Simulation summary

Formula  System  Method  Remark  CTL (+1/-1) relative to the m-HfO2 VBM [eV]
Sc on Hf's site near the interface of monoclinic HfO2(001) on amorphous SiO2  1.1 Å into the monoclinic HfO2 from interface 2, at a site bonded to 7 O  HISS  one site in one model; involves a charge at which the stack's own anions bond to each other; the same calculation in HSE06 missed its lab check  1.80